| Formula | Symmetry | Case | Method | Remark | Conduction-band effective mass [m_0] | experiment |
|---|---|---|---|---|---|---|
| CuPt-type In0.5Ga0.5P | - | (0001)-plane biaxial strain: +3%, cell clamped out of plane | PBEsol | - | 0.06 | In0.5Ga0.5P (partially ordered, R3m): electron mass = 0.08 m_e (film, from linear shift of interface free-electron to acceptor line in GaAs/In0.5Ga0.5P heterostructure, magneto-photoluminescence) |
| Na2Cu2MoO6 | C2 | - | r2SCAN+rVV10 | doubtful | 4.44 | - |
| ordered In0.5Ga0.5AlSe3 | Cm | ε_biax = -1.2% in the (001) plane | PBE | - | 0.24 | - |
| ordered CuGa0.5Al0.5O2 | P-3m1 | +1% strain applied along the [11-20] axis | revTPSS | - | 0.54 | - |